At the r2SCAN+rVV10 level, Pnma TiSi(001) on Pmc21 InGaN2(010) [wurtzite (10-10)] shows a shortest film–substrate distance of 1.84 angstrom and an interfacial dipole of 0.12 eV.
According to r2SCAN meta-GGA, Zr2Rh on an AlN(000-1) substrate has a specific interface energy γi of 1.47 J/m2.